Si in fcc Cu at the Σ = 11 symmetric tilt boundary, GB plane (113), rotation axis [1-10], one impurity atom per 0.85 nm² by RPBE (remark: the same calculation in r2SCAN missed its lab check) => segregation energy from a substitutional site in bulk Cu (negative if bound) (most stable site) -0.06 eV